Calculated properties

[PBEsol0] hexagonal lanthanum indium oxide (LaInO3) (space group #194), at 16 GPa: calculated direct band gap = 5.053 eV
[DD-PBE0] orthorhombic intermetallic Rb2LiBi (space group #63): calculated direct band gap = 1.193 eV
[HSE06] triclinic Li2ScTlS2Se2 (space group #1), -2.25% uniaxial strain along [010], other dimensions held: calculated direct band gap = 2.882 eV, energy relative to the unstrained structure = 1.721 meV per atom, tension-positive uniaxial stress = -0.986 GPa
[HSE06] InGaAs2 (space group Cm), +1.5% biaxial strain in the (001) plane, other dimensions held: calculated direct band gap = 0.491 eV [observed: unstrained Ga0.5In0.5As (alloy, F-43m): band gap = 0.75 eV]
[HSEsol] rhombohedral Ba2CuO2Cl (space group #166): calculated direct band gap = 3.866 eV
[M06-SX] alpha-CdSO4 (space group #31), at 2 GPa: calculated direct band gap = 6.344 eV
[HSE12] orthorhombic PbGa2S2Se2 (space group #66): calculated direct band gap = 3.364 eV, harmonic average of the effective mass of holes over crystal directions = 0.530 m_0, Hill shear modulus = 20.85 GPa, polycrystalline Young's modulus (Hill) = 53.02 GPa, Hill-averaged Poisson ratio = 0.271, longitudinal acoustic velocity (polycrystalline average) = 3.516 km/s
[HSE06+D3] trigonal strontium cadmium iodide (Sr2CdI6) (space group #162), at 3 GPa: calculated direct band gap = 3.092 eV
[DD-r²SCANH] orthorhombic GaAlB2N4 (space group #38), -0.75% biaxial strain in the (001) plane: calculated direct band gap = 5.215 eV
[PBEsol] rutile MgF2 (space group P42/mnm), +3% shear strain between [001] and [110]: calculated direct band gap = 6.905 eV [observed: unstrained MgF2 (P42/mnm): optical gap = 11.8 eV (single crystal)]
[rev-vdW-DF2] rhombohedral yttrium gallium aluminum antimonide (Y2Ga2AlSb5) (space group #160): calculated direct band gap = 0.265 eV
[LDA] tetragonal Zn4As2IBr (space group #82), -1.6% biaxial strain in the (100) plane: calculated direct band gap = 1.122 eV
[HSE06] trigonal HfTiSe2Te2 (space group #156), on the lattice of HfZrSe2Te2: calculated direct band gap = 0.400 eV
[HSE06] trigonal magnesium zinc selenide (MgZnSe2) (space group #156), -3% uniaxial strain along [0001]: calculated direct band gap = 2.662 eV
[GLLB-SC] rhombohedral Al2PSb (space group #160), at 1 GPa: calculated direct band gap = 1.334 eV
[HSEsol] tetragonal Au2ZnSiO4 (space group #82) (remark: doubtful): calculated direct band gap = 0.726 eV